Sr₃OI₃Br (space group P1̄) | r2SCAN+rVV10 | E_f -2.30 eV per atom